rev-vdW-DF2 on r2SCAN+rVV10 geometries gives one H2 molecule on free-standing monolayer 1H-MoSe2 with O in place of one Se of the upper face (remark: r2SCAN+rVV10 missed its lab check on the few such cases measured) an adsorption energy in the physisorption well on the upper side, negative if bound of -0.099 eV.